Compound	Space group	System	Method	Remark	Result
amorphous indium gallium oxide with an atomic In:Ga ratio of 1:5	-	Ga atom (bonded to 5 O; 3.07 Å from the defect) at an O vacancy holding one H (charge -1; as H on metal; the missing O was bonded to 1 In and 2 Ga; nearest metals Ga at 1.7 Å, In at 1.9 Å, Ga at 2.1 Å, Ga at 3.1 Å and Ga at 3.6 Å)	r2SCAN	such values missed their lab check; a learned potential made the glass; metals trap two of the electrons, and in HSE06 such forms are almost never as stable as charge +1	⁷¹Ga C_Q -18.2 MHz; quadrupole asymmetry parameter η 0.58
alpha-quartz SiO2	P3221	Os on Si's site, charge -1, spin 3/2, about C2 symmetry	HSE06	-	combined contribution of all oxygen atoms to the net spin magnetisation 0.71 electrons; combined contribution of all osmium atoms to the net spin magnetisation 2.27 electrons; combined contribution of all silicon atoms to the net spin magnetisation 0.02 electrons
cod adsorbed on Al/Cu-terminated θ-CuAl2(101)	-	cod: 1,5-cyclooctadiene	RPBE//rev-vdW-DF2	the same calculation in rev-vdW-DF2 missed its lab check	adsorption energy ΔE_ads (exothermic negative) 0.27 eV; formation energy relative to CH4(g) and H2(g) 9.57 eV
the gas-phase dissociative ionization e⁻ + Zr(OMe)4(PH3) → Zr(OMe)3(PH3) + OCH3⁺ (rearranged) + 2 e⁻	-	-	PBE0-D3(BJ)//ωB97X-D3(BJ)	not checked against measurements	thermodynamic threshold (T = 0 K) 11.88 eV
initially clean m-ZrO2(001) after O → 2 F exchange at 0.9 O/nm² (rearranged structure)	-	A = 1.07 nm² per surface cell	r2SCAN+rVV10	a rebuilt layer, which a real surface needn't reach	no. of broken back bonds (whole cell) 1
Ca-doped wurtzite ZnS with Ca on 8.33% of cation sites	-	zero stress, one Zn44Ca4S48 SQS supercell, coherent switching path through the planar layered-hexagonal structure	PBEsol	the same calculation in r2SCAN+rVV10 missed its lab check; real films switch at far lower fields	Ec (intrinsic, max. path slope, forward) 32.1 MV/cm; homogeneous-switching coercive field from the path's steepest slope, backward 32.2 MV/cm
Ge dangling bond (backed by two Si and one Ge) with N in place of the Ge near the interface of SiO2 on relaxed Si0.75Ge0.25(001)	-	Si0.75Ge0.25 side of interface 1, d = 0.9 Å	r2SCAN	one site in one model; one charge is only metastable; the same calculation in HSE06 missed its lab check	0/-1 trap level above the Si0.75Ge0.25 valence band edge 1.03 eV; 0/-2 trap level above the Si0.75Ge0.25 valence band edge 0.99 eV; -1/-2 trap level above the Si0.75Ge0.25 valence band edge 0.95 eV
calcium-doped ZrO2, antipolar orthorhombic phase (Pbca), 6.25% of cation sites doped, 3.12% of oxygen sites vacant as compensation	-	polar-phase (111) in-plane lattice, ε∥ = 0%, this phase in its lowest-energy epitaxial orientation, single quasirandom Zr30Ca2O62 supercell	r2SCAN	not checked against measurements	smallest pseudocubic lattice constant 5.062 Å; length of the middle pseudocubic axis 5.143 Å; longest edge of the pseudocubic cell 5.273 Å
interstitial O atom just below the stepped (211) surface of iridium	-	O areal density 1.4 nm⁻², energetically preferred site in the top 2.15 Å of the solid	BEEF-vdW on rescaled rev-vdW-DF2 geometries	the same calculation in rev-vdW-DF2 missed its lab check on pure metals	absorption energy (μ_O = E(H2O) − E(H2), gas-phase references, exothermic negative) 3.82 eV; energy referenced to oxygen adsorbed on the surface 3.91 eV
diamond(111), with one H on each top C atom, after adsorbing 2.3 H per nm²	-	removal of one surface atom as CH2(g), A = 0.88 nm² per surface cell	RPBE//r2SCAN+rVV10	not checked against measurements; a rebuilt layer, which a real surface needn't reach; an upper bound	removal energy at the easiest site found, with any ligands taken from the surface 5.14 eV
cubic GaP	-	nearest-neighbor Zn_Ga–Cd_Ga pair, charge -1, spin 1/2, about Cs symmetry, nucleus: P with 2 Ga at 2.31 Å, 1 Zn at 2.36 Å and 1 Cd at 2.55 Å, with the most spin	PBEsol on HSE06 geometries	-	atomic spin population (Voronoi partitioning) 0.196 electrons
TaN(100) (cubic, clean, distorted)	-	surface Ta atom (bonded to 5 N, and to N of the adsorbate; 0.6 Å below the adsorbate-free surface's top heavy atom) beside intact adsorbed NH3, coverage 0.65 × 10¹⁴ cm⁻²	PBEsol ΔSCF on r2SCAN+rVV10 geometries	its lab check passed, but had no case like this; the thin slab distorts; the surface is metastable, as it has a lower form; the slab is probably too thin, so it may be 0.4 eV off	Ta 4f7/2 chemical shift referenced to the substrate's own Ta 4f7/2 line -0.17 eV